DFT results

* N diffusion along the coincidence interface of Ru(0001) with N-terminated wurtzite AlN(000-1), matched at 4:3 surface cells, rotated by 30°, AlN strained by 0.5% and 0.5%: RPBE (remark: the same calculation in r2SCAN missed its lab check; an idealized interface) migration barrier of the interstitial N (along [2-1-10]) 1.08 eV, migration barrier of the interstitial N (along [01-10]) 1.08 eV
* N diffusion along the Σ13 (320)[001] symmetric tilt grain boundary in fcc Cu: RPBE (remark: the same calculation in r2SCAN missed its lab check) migration barrier of the interstitial N (along [001]) 0.53 eV, migration barrier of the interstitial N (along [2-30]) 1.13 eV